Simulation summary

compound  space group  case  method  result
Si  Fd-3m  recoiling Si atom, bonded to 4 Si, 144-atom cell at 0 K, kicked along [-0.49 -1 -0.87], 56° from pointing at a bonded neighbour, on a line that passes 1.4 Å from the Si atom 3.6 Å ahead  r2SCAN molecular dynamics  maximum kinetic energy of any atom other than the PKA at a recoil energy of 18.8 eV 3.4 eV; maximum kinetic energy of any atom other than the PKA at a recoil energy of 20.6 eV 4.5 eV
MgO  Fm-3m  recoiling O atom, bonded to 6 Mg, 184-atom cell at 0 K, kicked about 3° off [211], 33° from pointing at a bonded neighbour, on a line that passes 1.1 Å from the Mg atom 1.8 Å ahead  r2SCAN molecular dynamics  maximum kinetic energy of any atom other than the PKA at a recoil energy of 11.9 eV 2.2 eV; maximum kinetic energy of any atom other than the PKA at a recoil energy of 17.2 eV 3.1 eV; maximum kinetic energy of any atom other than the PKA at a recoil energy of 20.6 eV 3.5 eV; maximum kinetic energy of any atom other than the PKA at a recoil energy of 24.8 eV 4.0 eV; maximum kinetic energy of any atom other than the PKA at a recoil energy of 29.7 eV 5.1 eV; maximum kinetic energy of any atom other than the PKA at a recoil energy of 35.7 eV 10.8 eV
silicon nitride (Si3N4)  -  primary N recoil, β-Si3N4 structure, on a threefold axis, bonded to 3 Si, 182-atom cell at 0 K, kicked along [-0.73 0.22 0.51 1], 40° from pointing at a bonded neighbour, on a line that passes 0.4 Å from the Si atom 4.3 Å ahead  r2SCAN molecular dynamics  maximum kinetic energy of any atom other than the PKA at a recoil energy of 11.9 eV 1.8 eV; maximum kinetic energy of any atom other than the PKA at a recoil energy of 14.3 eV 2.0 eV; maximum kinetic energy of any atom other than the PKA at a recoil energy of 15.7 eV 2.1 eV; maximum kinetic energy of any atom other than the PKA at a recoil energy of 17.2 eV 2.3 eV; maximum kinetic energy of any atom other than the PKA at a recoil energy of 20.6 eV 2.5 eV; maximum kinetic energy of any atom other than the PKA at a recoil energy of 24.8 eV 3.5 eV